With r2SCAN meta-GGA, we obtain for Sn3SeTe2 (space group C2/c) a mean distance from the Sn site to its 6 nearest neighbours of 3.131 Å.
Calculations on Sc5CoGa4 (space group P4/mmm) (-2% biaxial strain in the (001) plane) with SevenNet-0 (machine-learned potential) yield an energy relative to the unstrained cell of 1.263 meV/atom and a mean in-plane stress, positive in tension of -0.310 GPa.
With DFT (PBEsol), we obtain for B1 In2 N4 Sc1 (space group #160) a mean electron mass of 0.15 electron masses.
With DFT (PBEsol), we obtain for As2 N1 Ni2 Sr2 (space group #12) (uniaxially strained by +2% along [001], zero transverse strain) a density of states within about 0.2 eV of the Fermi level of 0.611 states/eV per atom, an energy relative to the unstrained cell of 2.822 meV/atom and a uniaxial stress, positive in tension of 2.349 GPa.
With r²SCAN+SOC, we obtain for La2CCl2 (space group P-3m1) a mean electron mass of 0.59 electron masses.
Calculations on Co4 Cu1 Ni2 Pt1 (space group #99) with DFT (PBEsol) yield an energy of formation of 0.07 eV per atom.
Calculations on Co3CuO (space group Pm-3m) with BEEF-vdW yield a lowest optical phonon at the zone centre (negative if imaginary) of 107.5 cm⁻¹.
Calculations on C1 Fe2 La1 Si2 Y1 (space group #8) (-2.4% [010] uniaxial strain) with HSE03 yield a density of states within about 0.2 eV of the Fermi level of 0.304 states/eV per atom, an energy relative to the unstrained cell of 6.451 meV/atom and a uniaxial stress, positive in tension of -5.059 GPa.
Calculations on Mn3Co2PtNi2 (space group Fmmm) with HSE06 hybrid DFT (remark: doubtful: the cell isn't fully relaxed) yield a computed band gap of 0.00 eV.
Calculations on NbCdI4 (space group C2/m) with r²SCAN+D3(BJ) yield a density of states within about 0.2 eV of the Fermi level of 0.758 states/eV per atom.
With r²SCAN+D3(BJ)-ATM, we obtain for H11 Na2 O8 P1 (space group #31) (uniaxially strained by +3% along [100], zero transverse strain) an energy relative to the unstrained cell of 1.365 meV/atom and a uniaxial stress, positive in tension of 1.529 GPa.
Calculations on C1 N1 (space group #186) with vdW-DF-cx (remark: doubtful: it includes the strain energy of another functional's geometry) yield an energy relative to the Pnnm structure of 1563 meV/atom.
Calculations on Al2 Co1 Mn1 Pd2 Ti2 (space group #115) with N12 (remark: doubtful) yield a net moment of 0.04 μB per atom.
With HSE06 hybrid DFT, we obtain for B4 Cr1 Mg1 Mn2 (space group #47) a density of states within about 0.2 eV of the Fermi level of 0.181 states/eV per atom.
With HISS, we obtain for Au3 Cu7 (space group #12) (+2.4% [100] uniaxial strain) a computed band gap of 0.00 eV.
With HSE06 hybrid DFT, we obtain for Fe3 Ni7 (space group #12) ((001) biaxial strain, ε = +4.5%) a computed band gap of 0.00 eV.